First-principles data

r2SCAN meta-GGA run on La2Fe2Ge2C (C2/m) finished: Neel temperature = 311 K, mean field temperature = 1010 K, Curie Weiss temperature = -1320 K, magnon bandwidth = 331 meV, fastest magnon speed = 120 km/s, slowest magnon speed = 56 km/s